{"compound": "monoclinic Co7 Fe1 Pt8", "space_group": "C2/m", "system": "nickel incorporated on the platinum sublattice (site 4 of 4), on 1 of 24 sublattice sites", "method": "DFT (PBEsol)", "a [Å]": 8.247, "unit cell dimension b [Å]": 3.756, "unit-cell parameter c [Å]": 13.42, "mean distance between the dopant and its 12 nearest neighbours [Å]": 2.581, "change in cell volume per atom [%]": -0.772}